Simulation summary

A C atom (bonded to N and 2 C) of intact adsorbed aniline on clean cubic TaN(100) in a distorted geometry (θ = 0.65 nm⁻²) was studied in r²SCAN+rVV10 (remark: the thin slab distorts; the surface is metastable, as it has a lower form), where its bond length C-N equals 1.35 Å, its shortest bond length C-C equals 1.43 Å, its longest bond length C-C equals 1.44 Å and its height above the adsorbate-free surface's top heavy atom equals 2.0 Å.
The Cᵢ defect in β-Si₃N₄ [P6₃/m] (q = +1, point group C1) was studied in PBEsol at r²SCAN's lattice, where its bond length C-N (the shortest at the defect) equals 1.366 Å.